When Au2CaGe2 [No. 139] is calculated with r²SCAN, the unscreened Drude plasma energy is 5.86 eV, the minimum unscreened plasma energy over polarizations is 5.24 eV, the lowest plasmon energy ħω_pl is 13.93 eV, the solar absorptance at zero transmittance is 43 %, the luminous transmittance T_lum for a 10 nm thin film is 33 % and the width of the hyperbolic region is 0.00 eV. When AgMg5Pt2 [No. 55] is calculated with r²SCAN, the unscreened Drude plasma energy is 5.58 eV, the minimum unscreened plasma energy over polarizations is 5.36 eV, the lowest plasmon energy ħω_pl is 10.68 eV, the −Re(ε)/Im(ε) at a wavelength of 633 nm is 2.2, the solar absorptance at zero transmittance is 20 % and the luminous transmittance T_lum for a 10 nm thin film is 37 %. When Au7Ga5 [No. 2] is calculated with r²SCAN, the unscreened Drude plasma energy is 5.57 eV, the minimum unscreened plasma energy over polarizations is 5.20 eV, the lowest plasmon energy ħω_pl is 12.09 eV, the −Re(ε)/Im(ε) at a wavelength of 633 nm is 0.77, the solar absorptance at zero transmittance is 26 % and the luminous transmittance T_lum for a 10 nm thin film is 19 %. When Mg3Sr2Zn4 [No. 64] is calculated with r²SCAN, the unscreened Drude plasma energy is 3.69 eV, the minimum unscreened plasma energy over polarizations is 3.39 eV, the lowest plasmon energy ħω_pl is 10.80 eV, the −Re(ε)/Im(ε) at a wavelength of 633 nm is 1.2, the solar absorptance at zero transmittance is 26 % and the luminous transmittance T_lum for a 10 nm thin film is 31 %. When Sc2Zr5In [Amm2] is calculated with r²SCAN, the unscreened Drude plasma energy is 2.01 eV, the lowest plasmon energy ħω_pl is 14.91 eV, the −Re(ε)/Im(ε) at a wavelength of 633 nm is 0.16, the solar absorptance at zero transmittance is 39 %, the luminous transmittance T_lum for a 10 nm thin film is 23 % and the width of the hyperbolic region is 0.00 eV. When Ba3Ga2Si3 [No. 63] is calculated with r²SCAN, the unscreened Drude plasma energy is 1.93 eV, the minimum unscreened plasma energy over polarizations is 1.09 eV, the lowest plasmon energy ħω_pl is 11.18 eV, the solar absorptance at zero transmittance is 53 %, the luminous transmittance T_lum for a 10 nm thin film is 24 % and the width of the hyperbolic region is 0.00 eV. When Fe4InIr2Si [No. 115] is calculated with r²SCAN, the unscreened Drude plasma energy is 4.34 eV, the lowest plasmon energy ħω_pl is 19.83 eV, the −Re(ε)/Im(ε) at a wavelength of 633 nm is 0.10, the solar absorptance at zero transmittance is 41 %, the luminous transmittance T_lum for a 10 nm thin film is 24 % and the width of the hyperbolic region is 0.00 eV. When GaNi9Ta2 [No. 123] is calculated with r²SCAN, the unscreened Drude plasma energy is 2.05 eV, the minimum unscreened plasma energy over polarizations is 1.41 eV, the lowest plasmon energy ħω_pl is 16.66 eV, the solar absorptance at zero transmittance is 38 %, the luminous transmittance T_lum for a 10 nm thin film is 13 % and the width of the hyperbolic region is 0.00 eV.